At the HISS+SOC level, the (101) surface plane of ScTe₄ (scandium telluride) in P4/mcc (film 9.7 angstroms in thickness) shows a CBM depth below vacuum of 4.79 eV. According to hybrid DFT (HSE06), the (010) surface plane of orthorhombic TlO₄Cl (film 8.6 angstroms in thickness) has a CBM depth below vacuum of 2.39 eV. According to r²SCAN+D3(BJ), an isolated sheet of PtSe₂ (platinum selenide) in R3̄m (thickness 1 layer) has a CBM depth below vacuum of 4.36 eV. At the DFT (PBEsol) level, the (112̄0) surface plane of LiBC in P6₃/mmc (film 4.1 angstroms in thickness) shows a CBM depth below vacuum of 3.75 eV. At the PBEsol+D3(BJ) level, the (100) surface plane of CdAs₂ (cadmium arsenide) in Pna2₁ (film 10.3 angstroms in thickness) shows a CBM depth below vacuum of 3.62 eV. According to HISS, the (112̄0) surface plane of CsFeGaF₆ (cesium iron gallium fluoride) in P312 (film 10.8 angstroms in thickness) has a CBM depth below vacuum of 2.10 eV. At the DFT (LDA) level, the (110) surface of Tl4ZrTe4 in C2/m (16.2 Å film) shows a CBM depth below vacuum of 3.96 eV. At the hybrid DFT (HSE06) level, the (010) surface plane of SrAu₂SnSe₄ (strontium gold tin selenide) in I222 (film 7.9 angstroms in thickness) shows a CBM depth below vacuum of 4.04 eV. According to hybrid DFT (HSE06), the (010) surface of IrF4 in Fdd2 (16.7 Å film) has a CBM depth below vacuum of 6.72 eV. At the DFT (LDA) level, the (110) surface plane of Pb₄SnS₅ (lead tin sulfide) in I4/m (film 19.7 angstroms in thickness) shows a CBM depth below vacuum of 3.97 eV. At the sX-LDA level, the (110) surface plane of SnS₂ (tin sulfide) in I4̄2d (film 10.1 angstroms in thickness) shows a CBM depth below vacuum of 5.00 eV. Experimentally, SnS2 (P-3m1) has an electron affinity of 4.2 eV. At the PBEsol+D3(BJ) level, the (112̄0) surface plane of BaSrCl₄ (barium strontium chloride) in R3̄m (film 7.5 angstroms in thickness) shows a CBM depth below vacuum of 1.51 eV.